Simulation summary

| compound | symmetry | method | remark | result |
|---|---|---|---|---|
| tetragonal Pd₉WMg₂ | #123 | DFT (r2SCAN) | - | stiffness coefficient c11 221 GPa; stiffness coefficient c12 152 GPa; stiffness coefficient c13 130 GPa; stiffness coefficient c33 208 GPa; stiffness coefficient c44 90.6 GPa; stiffness coefficient c66 101 GPa |
| monoclinic C₇H₆FNO | #14 | r²SCAN+rVV10 | - | electron density-of-states effective mass 3.2 mₑ; conduction band effective density of states Nc at 300 K 1.4e+20 cm^-3; splitting between the lowest and second-lowest conduction bands 0.02 eV; hole effective mass 7.4 mₑ; mh* (DOS) 9.8 mₑ; effective density of states in the valence band at 300 K 7.7e+20 cm^-3 |
| tetragonal MnCuK₂Br₆ | #87 | r²SCAN+U+rVV10 | - | Cu local moment -0.43 μB; Mn local moment 4.42 μB |
| monoclinic Re₂Th₂Si₂C | #12 | DFT (r2SCAN) | - | main component Vzz of the EFG tensor at Th 11.1 ×10²¹ V/m²; EFG asymmetry parameter η at the Th site 0.93; size of the Th NMR quadrupolar coupling CQ 833 MHz; position of the highest-frequency peak in the thorium NQR spectrum 223 MHz; main component Vzz of the EFG tensor at Re -16.6 ×10²¹ V/m²; EFG asymmetry parameter η at the Re site 0.65 |
| monoclinic ordered MnI₁.₅Cl₀.₅ | #12 | r²SCAN+U+rVV10 | - | first-neighbor distance r(Mn–Cl) 2.57 Å; first-neighbor distance r(Mn–I) 2.84 Å |
| monoclinic In₂Tl₃RbBr₆ | #12 | r²SCAN+rVV10 | - | heat of formation -1.01 eV per atom |
| hexagonal ordered SrTe₀.₅S₀.₅ | #194 | r²SCAN+rVV10 | - | mean Bader charge on strontium atoms 1.50 e; mean Bader charge on tellurium atoms -1.45 e; mean Bader charge on sulfur atoms -1.54 e |
| orthorhombic Pd₆NiCo₂ | #69 | DFT (r2SCAN) | - | ρλ along the worst axis 12.4 ×10⁻¹⁶ Ω m²; transport spin polarization 41 % |
| hexagonal Al₃Pd₂U | #191 | DFT (r2SCAN) | - | g(EF) 0.31 per eV per atom |
| tetragonal RhTiHf | #107 | DFT (r2SCAN) | - | real permittivity ε′ at 633 nm 4.5; optical dielectric constant (imaginary part, 633 nm) 30 |
| RbPrSeS | R3m | r²SCAN+rVV10 shifted to the HSE06 gap | 4f levels left out | direct absorption onset at α = 1 μm⁻¹ 3.33 eV; computed absorption edge offset above Eg 0.52 eV; direct absorption onset at α = 10 μm⁻¹ 3.46 eV; α_dir(589 nm) 0.00 per μm; ideal PCE at 0.5 μm absorber thickness (direct transitions only) 1.7 % |
| Li3TaO4 | Pmn21 | DFT (r2SCAN) | - | electron density-of-states effective mass 0.71 mₑ; conduction band effective density of states Nc at 300 K 1.5e+19 cm^-3; splitting between the lowest and second-lowest conduction bands 0.38 eV; hole effective mass 6.7 mₑ; mh* (DOS) 16 mₑ; effective density of states in the valence band at 300 K 1.7e+21 cm^-3 |
| K2FeCl2F2 | C2/m | hybrid DFT (HSE06) | - | max abs(m) in Fe atomic spheres 3.34 μB |
| Cs2NaCrBr6 | P-3m1 | r²SCAN+U+rVV10 | - | ab-plane effective electron mass 2.1 mₑ |
| B2 IrLu | #221 | DFT (r2SCAN) | - | first-neighbor distance r(Lu–Ir) 2.89 Å |
| orthorhombic AlGaCaS₄ | #63 | DFT (r2SCAN) | - | main component Vzz of the EFG tensor at Ca -1.65 ×10²¹ V/m²; EFG asymmetry parameter η at the Ca site 0.99; size of the Ca NMR quadrupolar coupling CQ 1.62 MHz; position of the highest-frequency peak in the calcium NQR spectrum 0.311 MHz; main component Vzz of the EFG tensor at Ga 3.20 ×10²¹ V/m²; EFG asymmetry parameter η at the Ga site 0.86 |
| triclinic C₁₀H₁₅N₅O₂ | #2 | r²SCAN+rVV10 | - | compression modulus 12 GPa |
| tetragonal PuCaNa₂F₈ | #119 | DFT (r2SCAN) | - | ab-plane hole mass 48 mₑ; mh* along c 13 mₑ |
| monoclinic Ta₂CrBa₃O₉ | #12 | r²SCAN+U shifted to the HSE06 gap | - | computed absorption edge offset above Eg 1.10 eV; direct absorption onset at α = 10 μm⁻¹ 3.77 eV; α_dir(589 nm) 0.00 per μm; ideal PCE at 0.5 μm absorber thickness (direct transitions only) 3.1 % |
| RhGaSb | F-43m | DFT (r2SCAN) | - | mean Bader charge on rhodium atoms -0.86 e; mean Bader charge on gallium atoms 0.52 e; mean Bader charge on antimony atoms 0.34 e |
| orthorhombic NiBa₄SbO₈ | #65 | r²SCAN+U | - | ∂Eg/∂p 43.4 meV/GPa; computed band gap volume deformation potential -4.41 eV; computed direct-gap volume deformation potential aV -4.31 eV; d ln M/d ln V 1.19; incompressibility K 102 GPa |
| monoclinic PuH₂Cl₆ | #15 | r²SCAN+rVV10 | - | electron effective mass along a direction 8° from [001] 15 mₑ |
| orthorhombic IrMo₅V₆ | #71 | DFT (r2SCAN) | - | spectral width of the hyperbolic regime 0.00 eV; average interband ε₂ between 800 and 2500 nm 50 |
| Ti5NbIr2 | P-4m2 | DFT (r2SCAN) | - | main component Vzz of the EFG tensor at Nb 19.0 ×10²¹ V/m²; EFG asymmetry parameter η at the Nb site 0.00; size of the Nb NMR quadrupolar coupling CQ 147 MHz; position of the highest-frequency peak in the niobium NQR spectrum 24.5 MHz |
| orthorhombic CuRhNiHf | #47 | DFT (r2SCAN) | - | mean Bader charge on hafnium atoms 1.67 e; mean Bader charge on nickel atoms -0.47 e; mean Bader charge on rhodium atoms -0.96 e; mean Bader charge on copper atoms -0.24 e |
| triclinic Pd₃FeBi₂O₈ | #2 | r²SCAN+U | - | magnitude of ms(Fe) with SOC 3.93 μB; net spin moment μS from a spin-orbit calculation 4.85 μB per formula unit |
| Ba3RhO6 | C2/m | DFT (r2SCAN) | - | main component Vzz of the EFG tensor at Rh -1.35 ×10²¹ V/m²; EFG asymmetry parameter η at the Rh site 0.40 |
| La4CSb2 | I4/mmm | r²SCAN+rVV10 | - | intensity reflection coefficient at 450 nm 36 %; intensity reflection coefficient at 550 nm 37 %; intensity reflection coefficient at 633 nm 34 %; intensity reflection coefficient at 650 nm 33 % |
| monoclinic In₂Bi₅O₁₂ | #12 | DFT (r2SCAN) | - | electron occupation of the 5p subshell per indium atom 0.7; EF-referenced center of mass of the occupied In 5p partial DOS -3.63 eV; electron occupation of the 2p subshell per oxygen atom 4.9; EF-referenced center of mass of the occupied O 2p partial DOS -2.63 eV |
| Sn2SeS | R-3m | r²SCAN+rVV10 | - | CIELAB lightness 82; a* (CIELAB colour) 0.00; b* coordinate in CIELAB colour space -4; CIELAB chroma C* 4 |
| monoclinic AgRbSe₃ | #15 | r²SCAN+rVV10 | - | shortest Se–Se distance 2.41 Å; first-neighbor distance r(Ag–Se) 2.50 Å; first-neighbor distance r(Rb–Se) 3.44 Å |
| orthorhombic ZnIrLa₂ | #38 | DFT (r2SCAN) | - | cell volume per atom 25.8 A^3/atom |